Computed values

the reaction CH3CH(CH3)NC(CH3)NC(CH2)CH2* + O* → CH3CH(CH2)NC(CH3)NC(CH2)CH2* + OH* on Cu(111) was studied in RPBE//rev-vdW-DF2 (remark: not checked against measurements), where its reaction energy relative to isolated adsorbed species, without coadsorbate interactions equals 0.30 eV. Within rev-vdW-DF2, the formation of MoCl* and NH3* from Mo(NH3)Cl* on the Mo/N-terminated (001) facet of β-phase Mo2N (remark: this method puts whole depositions too far uphill; the program warned about an electronic state) is found to have a reaction energy relative to isolated adsorbed species, without coadsorbate interactions of -0.08 eV. Within r²SCAN+rVV10//rev-vdW-DF2, AlH3(N(CH3)3)* → AlH3* + N(CH3)3* on the W(110) surface (remark: this method puts whole depositions too far uphill) is found to have a reaction energy relative to isolated adsorbed species, without coadsorbate interactions of 0.62 eV. Within HSE06-D3(BJ)//r²SCAN+rVV10, the reaction O-H* + MoOF4 → O-MoF4(OH)* on native oxide of molybdenum, modeled as amorphous MoO3 with 4.1 OH per nm² (1.46 nm² cell) (remark: not checked against measurements; one patch of a glass that a learned potential made) is found to have an energy change of reaction from isolated reactants to adsorbed products of -0.10 eV.